DFT results

Ruddlesden-Popper Sr2TiO4 (space group I4/mmm), holes by r²SCAN + spin-orbit coupling -> Seebeck coefficient at 600 K (doping 1e+18 per cm³) 788 μV/K, Seebeck coefficient at 600 K (doping 1e+19 per cm³) 589 μV/K, Seebeck coefficient at 600 K (doping 1e+20 per cm³) 393 μV/K, Seebeck coefficient at 600 K (doping 1e+21 per cm³) 210 μV/K
YCu2ScO4 (space group #164), electron transport by HSE06 + spin-orbit coupling -> Seebeck coefficient at 600 K (doping 1e+18 per cm³) -670 μV/K, Seebeck coefficient at 600 K (doping 1e+19 per cm³) -472 μV/K, Seebeck coefficient at 600 K (doping 1e+20 per cm³) -277 μV/K, Seebeck coefficient at 600 K (doping 1e+21 per cm³) -105 μV/K